Calculated properties

bare Rh(111), surface Rh atom (bonded to 9 Rh, and to N and Si of the adsorbate; 0.1 Å above the adsorbate-free surface's top heavy atom) beside reacted SiH2(NMe2)2 (split into C4H12N2Si (on Rh) and 2 × H (on Rh)), coverage 1.01 per nm²; RPBE ΔSCF on r²SCAN+rVV10 geometries (remark: its lab check passed, but had no case like this; other products may be lower); binding energy of the Rh 3d5/2 photoemission line (zero at the Fermi level, calibrated using one measured line): 307.17 eV; rhodium 3d5/2 core-electron binding energy shift (ΔCEBE) from the same level in the substrate: -0.05 eV
InMe3 adsorbed on 4H-SiC(0001), with one OH on each top Si atom, coverage 1.02 per nm², intact; ωB97M-V//r²SCAN+rVV10 (remark: not checked against measurements; an idealized termination); adsorption energy (negative if bound): -0.71 eV
gas-phase reaction Al(N(CH3)2)2F → Al(N(CH3)2)2 + F; PBE0-D3(BJ) (remark: not checked against measurements); ΔH_rxn at 298 K: 638.5 kJ/mol; reaction entropy change, ΔSr, at 298 K and 1 bar: 139 J/(mol K)
RuAl intermetallic (#221), off-center substitutional C at the Al site; RPBE + defect scattering theory (remark: not checked against measurements); specific residual resistivity (dilute limit): 5.24 μΩ cm per at.%
Ga-doped polar orthorhombic Hf0.5Zr0.5O2 (Pca2₁) with Ga on 6.25% of cation sites and charge-compensating vacancies on 1.56% of O sites, (111) film at -1% biaxial strain, one quasi-random Hf15Zr15Ga2O63 cell, single domain, axis 1 the long one and 3 along the polarization as counted from fluorite; r²SCAN+rVV10 (remark: not checked against measurements); effective thin-film piezoelectric coefficient d33,f (substrate-clamped, along the surface normal): -6.67 pm/V
GaN (wurtzite), In content 8.33% of cation sites, (0001) film at +3% biaxial strain, one quasi-random Ga44In4N48 cell; r2SCAN (remark: not checked against measurements); basal-plane static dielectric constant at fixed strain: 11.02; clamped static relative permittivity along the c axis: 11.36
CH2-bridged OSG (SiCOH) with CH2 at 25% of the bridging sites (modeled as Si32C16O48H32), reaction Si-O + NH3 → Si-NH2 + H-O of one molecule with one Si-O bond, at one 1.62 Å bond picked for a low product, with the attacked Si bonded to 4 O, and the leaving O to 2 Si at an angle of 131° to the bond, with the molecule beside it, before it reacts; r²SCAN+rVV10 (remark: the glass is a bond-switching model); Bader atomic charge Q of the attacked silicon centre: 3.27 e; Bader effective charge of the departing O atom: -1.64 e; QTAIM charge of the molecule's N atom: -1.18 e; partial charge (Bader) on the transferred H: 0.39 e
Si–N bond-breaking reaction between HF2⁻ and a cluster mimicking silicon nitride (Si(NH2)2(OH)-N(SiH3)2) under aqueous conditions, 3 further explicit waters, etchant at 1 mol/L, associative path; PBE0-D3(BJ)/SMD//B3LYP-D4 (remark: this method missed its lab check; the change with temperature is unreliable; probably overstates the barrier, as another protonated group would leave first; ωB97M-V's Si-N barriers are far below those from measured etch rates); log₁₀(k_TST/s⁻¹) per bond (80 °C, [etchant] = 1 M): 4.0
Cl_Ni substitutional defect at the (110) twin boundary of MnP-type NiSi, 1.47 solute atoms per nm²; r2SCAN; closest Cl-Si approach: 2.14 Å; closest Cl-Ni approach: 2.28 Å; Q_Bader of solute Cl: -0.86 e; grain boundary expansion relative to the clean boundary, measured along the boundary normal: 0.23 Å
initially bare amorphous InGaZnO4, after adsorbing 6.0 HBr per nm², 1.16 nm² cell; r²SCAN+rVV10 (remark: a rebuilt layer, which a real surface needn't reach; from a provisional projection; one patch of a glass that a learned potential made); mean ICOHP of the intact back bonds to Ga, In, Zn before the modification (surface O bonded to 1 H of the added atoms): -5.16 eV; mean ICOHP of the intact back bonds to Ga, In, Zn after the modification (surface O bonded to 1 H of the added atoms): -4.17 eV
the aqueous cleavage of the Si-O bond of Si(OH)-O at a corner of the cage Si4O6, whose other corners bear H (a cluster model of SiO2) by OH⁻, 3 further explicit waters, etchant at 1 mol/L, associative path; LC-ωPBE-D3(BJ)/SMD//B3LYP-D4 (remark: this method missed its lab check); ΔG‡ at 25 °C (maximum rise in G from the reactants or any prior minimum): 63.3 kJ/mol; log₁₀(k_TST/s⁻¹) per bond (25 °C, [etchant] = 1 M): 1.7
gaseous CdF2, name: cadmium difluoride; ωB97M-V without VV10//ωB97X-D3(BJ) (remark: not checked against measurements); isotropic static electronic polarizability: 3.84 Å³
amorphous HfO2 surface with an OH density of 6.7 nm⁻², (cyclopentadienyl)tris(dimethylamido)hafnium adsorbed on a full inhibitor layer of butylphosphonic acid (bound by BuPO3H2 + OH* → PC4H10O3* + H2O; 3.3 per nm²), less one molecule per cell,, 1.19 nm² cell; ωB97M-V//r²SCAN+rVV10 (remark: not checked against measurements; one patch of a glass that a learned potential made); adsorption energy for molecular (undissociated) adsorption, negative if favourable: -1.33 eV
decomposition of surface-bound CH2NH2 to surface-bound CHNH2 and hydrogen adatom on Mo(321); optB88-vdW//rev-vdW-DF2 (remark: not checked against measurements); reaction energy at infinite separation of the adsorbed species: -0.13 eV
H_ad on free-standing puckered single-layer GeSe; dielectric-dependent range-separated hybrid r²SCAN (remark: such values missed their lab check); (+/-) CTL above the VBM: 1.34 eV; (+/-) CTL below the CBM: 1.31 eV; (+1/-1) charge transition level relative to the vacuum level: -4.17 eV
fluorine on oxygen's site in a stack of monoclinic HfO2(001) sandwiched between TaC(001) electrodes, 2.1 Å from the electrode's outer plane at interface 1, at a site bonded to 2 Hf + 1 Ta, 7.5×10¹³ per cm²; r2SCAN (remark: one site in one model; only metastable here); number of electrons transferred from the defect to the electrode (Bader): 0.32; d(F–Hf), shortest bond of the F atom: 2.24 Å; net Bader charge of the F atom: -0.82 e